Simulation summary

Bi8Se3Te [P3m1] was studied in r2SCAN+D3(BJ), where its electronic DOS in a window of about ±0.4 eV centered on the Fermi energy equals 0.463 states/eV per atom.
HfZrNb2O8 [P2/m] (-1.5% uniaxial strain along [010]) was studied in DFT (PBE) (remark: doubtful: the average over energy may be far from the value at the Fermi level itself, and can even change the other way), where its electronic DOS in a window of about ±0.4 eV centered on the Fermi energy equals 0.633 states/eV per atom.
GaB5N4As2 [P3m1] (at 8 GPa) was studied in DFT-LDA (remark: doubtful), where its electronic DOS in a window of about ±0.4 eV centered on the Fermi energy equals 0.111 states/eV per atom.
Within DFT (PBEsol), fcc Co (spins ferromagnetic) (remark: doubtful) is found to have an electronic DOS in a window of about ±0.4 eV centered on the Fermi energy of 1.070 states/eV per atom.
NbVW2 [P2/m] (P2/m order with 50% unlike pairs) was studied in r2SCAN meta-GGA, where its electronic DOS in a window of about ±0.4 eV centered on the Fermi energy equals 0.767 states/eV per atom.
Within r2SCAN meta-GGA, Ti8CN3 [P2/m] (at 9 GPa) is found to have an electronic DOS in a window of about ±0.4 eV centered on the Fermi energy of 0.472 states/eV per atom.
Fe5CdO8 [F-43m] was studied in WC, where its electronic DOS in a window of about ±0.4 eV centered on the Fermi energy equals 0.469 states/eV per atom, its near-E_F spin polarization equals -46.29 % and its maximum atom-resolved spin moment equals 3.628 μ_B.
Within SCAN, HgSnMgO3 [Pmm2] (at 12 GPa) (remark: doubtful) is found to have an electronic DOS in a window of about ±0.4 eV centered on the Fermi energy of 0.081 states/eV per atom.
Within optB88-vdW, WZrS2Te2 [Pm] (+1.6% uniaxial strain along [010]) is found to have an electronic DOS in a window of about ±0.4 eV centered on the Fermi energy of 0.326 states/eV per atom.
Nb2Mo2SSe7 [P3m1] was studied in DFT-LDA, where its electronic DOS in a window of about ±0.4 eV centered on the Fermi energy equals 0.392 states/eV per atom.
Li2Pd2PtSN8 [C2/m] (+0.75% shear strain between [010] and [001]) was studied in DFT (PBE), where its electronic DOS in a window of about ±0.4 eV centered on the Fermi energy equals 0.569 states/eV per atom, its energy relative to the unstrained structure equals 0.081 meV/atom and its stress in shear equals 0.318 GPa.
Measurements on CrSb (hexagonal, P63/mmc) find an ordered moment of 2.7 μB (for Cr, neutron diffraction). Within SCAN, NiAs-type CrSb [P63/mmc] (spins ferromagnetic) is found to have an electronic DOS in a window of about ±0.4 eV centered on the Fermi energy of 0.430 states/eV per atom, a near-E_F spin polarization of 63.79 % and a maximum atom-resolved spin moment of 3.192 μ_B.
Ti4Pt3NiSi8 [Pm] (-2% uniaxial strain along [001]) was studied in DFT (PBE), where its electronic DOS in a window of about ±0.4 eV centered on the Fermi energy equals 0.583 states/eV per atom, its energy relative to the unstrained structure equals 2.509 meV/atom and its σ (uniaxial, tension positive) equals -2.766 GPa.
Pt3Pd5Ge8 [Pm] was studied in DFT (PBEsol), where its electronic DOS in a window of about ±0.4 eV centered on the Fermi energy equals 0.308 states/eV per atom.
Within optB88-vdW, W3ReTe8 [P-6m2] (at 4.5 GPa) (remark: doubtful) is found to have an electronic DOS in a window of about ±0.4 eV centered on the Fermi energy of 0.287 states/eV per atom.
Within DFT (PBEsol), CoNiSb6 [C2/m] (+2% biaxial strain in the (001) plane) (remark: doubtful) is found to have an electronic DOS in a window of about ±0.4 eV centered on the Fermi energy of 0.425 states/eV per atom.
RhCo3Ni4Al8 [P4/mmm] (+2.25% shear strain between [110] and [001]) was studied in DFT (PBEsol), where its electronic DOS in a window of about ±0.4 eV centered on the Fermi energy equals 0.505 states/eV per atom.
Within vdW-DF2, Sc8P3I3 [C2/m] (-0.5% uniaxial strain along [001]) is found to have an electronic DOS in a window of about ±0.4 eV centered on the Fermi energy of 0.842 states/eV per atom.
TiZr2Ta5Si4 [Cmm2] (-3% uniaxial strain along [010]) was studied in PBEsol+SOC, where its electronic DOS in a window of about ±0.4 eV centered on the Fermi energy equals 0.589 states/eV per atom.
Within r2SCAN meta-GGA, Nb3MoO8 [Cmmm] (-3% biaxial strain in the (100) plane) is found to have an electronic DOS in a window of about ±0.4 eV centered on the Fermi energy of 0.251 states/eV per atom, a near-E_F spin polarization of -15.96 %, a maximum atom-resolved spin moment of 1.892 μ_B, an energy relative to the unstrained structure of 44.31 meV/atom and a direction-averaged in-plane stress σ_ip (positive for tension) of -21.04 GPa.
Ta2HfN3 [P-6m2] was studied in DFT (PBEsol), where its electronic DOS in a window of about ±0.4 eV centered on the Fermi energy equals 0.352 states/eV per atom.
Ti3NbO8 [P2/m] (+3% biaxial strain in the (100) plane, other dimensions held) was studied in DFT (PBE) (remark: doubtful), where its electronic DOS in a window of about ±0.4 eV centered on the Fermi energy equals 0.395 states/eV per atom.
GaIn2As3 [Cmcm] (at 6 GPa) was studied in DFT (PBE), where its electronic DOS in a window of about ±0.4 eV centered on the Fermi energy equals 0.474 states/eV per atom.
Within r2SCAN meta-GGA, TiW3Si8 [Immm] (remark: doubtful: the average over energy may be far from the value at the Fermi level itself, and can even change the other way) is found to have an electronic DOS in a window of about ±0.4 eV centered on the Fermi energy of 0.237 states/eV per atom.